Compound	Case	Method	Remark	Log10 of the reaction probability per collision (250 °C)
TiN(111) with a full monolayer of O at the next-layer N lattice sites and 1/3 ML H bonded to O	reaction O-H* + MoO2Br2 → O-MoO2Br* + HBr, 10 Pa gas pressure, 0.93 nm² cell	transition-state theory on optB88-vdW//r²SCAN+rVV10	r2SCAN+rVV10 missed its lab check on sticking probabilities; the path was followed in a higher electronic state	-2.2